Simulation summary

r2SCAN meta-GGA gives vanadium on the titanium site in ordered Zr0.5Ti0.5Si (#31) (site fraction 1/8) a density of states within about 0.4 eV of the Fermi level of 0.367 states/eV per atom.
spline MEAM (force field) predicts that the (311) surface of W (Im-3m) (6.7 Å film) has a surface energy of 3.57 J/m². In experiments on W (Im-3m), the mean surface energy is 2.9 J/m² (crystal-vapour).
r²SCAN+D4 gives a (111)-oriented ordered Ca0.75Sr0.25 surface (#221) (slab thickness = 12.9 Å) a calculated band gap of 0.00 eV.
DFT (PBEsol) predicts that a Ce(Al) center in GaAlO3 (gallium aluminum oxide) (#155) (site fraction 1/8) has a net spin moment of the cell of 0.926 μB and a largest spin moment on one atom of 0.781 μB.
MACE-MPA-0 (machine-learned potential) gives Ta6CN2 (#149) a shear modulus (Hill average) of 109.7 GPa, a Young's modulus (Hill average) of 292.8 GPa, a highest zone-centre vibration of the computed cell of 633.0 cm⁻¹ and an energy of mixing from Ta2N and Ta2C in the P-31m structure of 13.96 meV/atom.
PBE+D4 predicts that a V(Ga)^× center (site 1 of 2) in In3Ga2AlP6 (indium gallium aluminum phosphide) (#156) (36-atom host supercell) (remark: doubtful: the moment doesn't fit the electron count, so bands are partly filled on this k-mesh) has a net spin moment of the cell of 1.238 μB and a largest spin moment on one atom of 0.443 μB.
revPBE predicts that a 2D sheet of As3SbSe3Te3 has a hole mass (harmonic mean over directions) of 0.312 m_e.
HSE03 predicts that a (11-20)-oriented wurtzite AlN surface (#186) (slab thickness = 9.4 Å) has a calculated band gap of 3.95 eV. In experiments on bulk AlN (2H, P63mc), the band gap is 6.2 eV (direct).
MACE-MPA-0 (machine-learned potential) gives a V(Hf)^× center (site 2 of 2) in Ni3Ti-type HfPd3 (Hf-rich case, periodic cell with 32 atoms) a defect formation energy of 4.58 eV.
WC gives a 2D sheet of HfSSe (remark: doubtful) an electron affinity of 4.93 eV.
EAM (force field) gives intermetallic Fe5Co2Ni3 (#10) a bulk modulus of 140 GPa.
PET-OMAD-S (machine-learned potential) predicts that a (001) slab of HfPtSi (hafnium platinum silicide) (#62) (slab thickness = 7.6 Å) has a surface energy of 2.40 J/m².
vdW-DF-cx predicts that vanadium on the titanium site (next to 3 C and 3 N) in Ti2HfCN2 (#156) (12.5% V-doped) has a density of states within about 0.4 eV of the Fermi level of 0.379 states/eV per atom.
DFT (PBEsol) predicts that Al substituting for Ge in Cu3Ge (P-6m2) (1 in 9) has a lattice constant a of 2.685 Å, a lattice constant c of 8.201 Å, a mean distance from the doped site to its 12 nearest neighbours of 2.635 Å and a change in volume per atom of -0.379 %.
DFT-LDA gives an Al(Hg) center in Cs2HgS2 (cesium mercury sulfide) (#14) (site fraction 1/6) (remark: doubtful) a net spin moment of the cell of 0.000 μB and a largest spin moment on one atom of 0.000 μB.
r2SCAN meta-GGA gives Cu3Au-type NiPt3 a net moment of 0.39 μB per atom.
PET-OMAD-S (machine-learned potential) gives a W(Ti)^× center in WTiSe2Te2 (#156) (pure-element reservoirs, 24-atom supercell) (remark: doubtful: it includes the strain energy of another functional's geometry) a defect formation energy of 1.82 eV.
DFT (PBE) gives a V(O)^× center in hafnon (HfSiO4) (36-atom host supercell) a mean outward shift of the defect site's first shell of neighbours of -0.219 Å and a largest shift of a host atom of 0.229 Å.
DFT (PBE) predicts that a V(Ga)^× center in Cu2InGaO4 (copper indium gallium oxide) (#51) (32-atom host supercell) has a net spin moment of the cell of 3 μB and a largest spin moment on one atom of 0.240 μB.
r2SCAN meta-GGA gives Fe substituting for Co in H4CoO2Cl2 (C2/m) (1 in 4) a net spin moment of the cell of 13 μB and a largest spin moment on one atom of 3.629 μB.
HSEsol gives a (11-20)-oriented anti-CdCl2-type Cs2O surface (#166) (slab thickness = 4.1 Å) an ionization potential of 2.59 eV.
DFT (PBE) predicts that a H(i)^× center in Ti6GaBSb (#174) (pure-element reservoirs, 27-atom supercell) has a defect formation energy of -0.66 eV.
DFT (PBE) gives the (100) surface of Nb3V (Pmma) (4.8 Å film) a density of states within about 0.2 eV of the Fermi level of 0.925 states/eV per atom.
PET-OMAD-S (machine-learned potential) gives TeSe (#5) a volume of 27.8 Å³ per atom.
DFT (PBEsol) gives a 2D sheet of Hf2TiS6 (hafnium titanium sulfide) a lattice constant a of 6.104 Å and a height between the outermost atoms of 2.866 Å.
optB88-vdW gives a (110) slab of FeNiS4 (iron nickel sulfide) (#10) (slab thickness = 10.8 Å) (remark: doubtful) a density of states within about 0.2 eV of the Fermi level of 0.522 states/eV per atom.
DFT-LDA gives a (0001)-oriented β-Si3N4 surface (slab thickness = 4.3 Å) a calculated band gap of 1.29 eV. As measured, bulk Si3N4 (amorphous) has a band gap of 5.0 eV (approximate value).
DFT-LDA gives a V(O)^× center in AlInO3 (aluminum indium oxide) (#161) (pure-element reservoirs, 40-atom supercell) (remark: doubtful: it includes the strain energy of another functional's geometry) a defect formation energy of 5.38 eV.
r2SCAN meta-GGA gives a V(O)^× center in Ge2CO2 (#119) (-0.5% biaxial strain in the (001) plane of the ordered structure, 25-atom supercell, referenced to the pure elements) (remark: doubtful: it includes the strain energy of another functional's geometry) a defect formation energy of 3.74 eV.
revPBE predicts that a (001)-oriented TiGe2O6 surface (#5) (slab thickness = 11.6 Å) has an electron affinity of 4.60 eV.
DFT (PBEsol) predicts that a H(C) center in Si4GeC3 (#215) (16.7% H-doped) has a density of states within about 0.4 eV of the Fermi level of 0.129 states/eV per atom.
optB88-vdW predicts that a (001)-oriented orthorhombic PtSi surface (#62) (slab thickness = 6.0 Å) (remark: doubtful: it includes the strain energy of another functional's geometry) has a surface energy of 1.53 J/m².